Computed values

Task: estimate the ωB97M-V//ωB97X-D3(BJ) result for the gas-phase dissociative electron attachment e⁻ + AlH2(NHMe) → AlH2⁻ + NHMe (remark: not checked against measurements).
Answer: thermochemical threshold Eth(0 K) 3.28 eV

Q: What does r²SCAN+rVV10 give for a P monomer on bare InP(110)?
A: The shortest distance to an In atom at the transition state of the lowest-barrier hop is 2.69 angstrom, the Δz from the clean surface's topmost atom, at the saddle point of the hop with the lowest activation energy is 0.61 angstrom, the QTAIM (Bader) charge at the saddle point of the lowest-barrier hop is -0.31 e and the magnitude of the adatom's Hirshfeld magnetic moment (spin only) at the easiest hop's transition state is 0.67 μ_B.

Q: What does HSE06 on r²SCAN+rVV10 geometries give for a free-standing (010) slab of monoclinic (P21/c) ZrO2 with 6 cation layers (1 O replaced by NH on each surface per 27 Å² cell) (remark: this method missed its lab check; sensitive to the arrangement of H; the k-mesh can miss a band edge)?
A: The mean bulk-based ionization potential (IP) of the top and bottom surfaces is 7.72 eV.

Q: What does r²SCAN+rVV10 give for the reaction SnCl4(g) → SnCl3* + Cl* (dissociative adsorption) at two neighbouring rebonded atoms at a step's foot (bare Si and bare Si) on stepped silicon (001)-(2×1) surface, rebonded SB edge structure, all other surface sites capped by H (in-plane supercell area 4.73 nm²)?
A: The Sn-Si internuclear distance across the new bond in the optimized product structure is 2.58 angstrom and the Cl-Si internuclear distance across the new bond in the optimized product structure is 2.08 angstrom.

Q: What does PW6B95-D3(BJ)//ωB97X-D3(BJ) give for the gas-phase ligand exchange Nb((CH3)3CN)(N(CH3)2)3 + Al(CH3)3 → Nb((CH3)3CN)(N(CH3)2)2(CH3) + Al(N(CH3)2)(CH3)2 (remark: not checked against measurements)?
A: The enthalpy change from reactants to products at 298 K is 1.1 kJ/mol.

Task: estimate the HSE06 ΔSCF on r²SCAN geometries result for an O atom (neighbours Ga at 1.91 Å (which has 5 O), In at 2.07 Å (5 O), In at 2.12 Å (5 O); 2.42 Å from the defect) at an O vacancy (charge +2; the missing O was bonded to 3 In and 1 Zn; nearest metals In at 2.2 Å, In at 2.3 Å, In at 2.6 Å, Zn at 2.7 Å and Ga at 3.1 Å) in amorphous InGaZnO4 (cooled at 3 K/ps) (remark: not checked against measurements; a learned potential made the glass; without the cell's charged background, about 0.2 eV higher per unit of positive charge).
Answer: O 1s binding energy relative to the average for oxygen in the defect-free film 0.11 eV

Task: estimate the PBEsol on r²SCAN+rVV10 geometries result for rutile TiO2 ((101) film strained 25% of the way to the lattice of SnO2, space group P1, the ideal rutile cell's axes) (remark: not checked against measurements; its symmetry isn't settled).
Answer: mean Born dynamical charge of titanium in the a direction 6.09 e, average Born effective charge of Ti along the b axis 6.10 e, mean Z*cc(Ti) 7.64 e, mean Born dynamical charge of oxygen in the a direction -3.05 e, average Born effective charge of O along the b axis -3.05 e and mean Z*cc(O) -3.82 e

Q: What does r²SCAN+rVV10//rev-vdW-DF2 give for *MoOI3 → *MoOI2 + *I over Mo(110) (remark: the same calculation in rev-vdW-DF2 missed its lab check; the barrier may be too low, as DFT didn't follow the whole path)?
A: The forward activation barrier from the adsorbed reactant is 0.27 eV.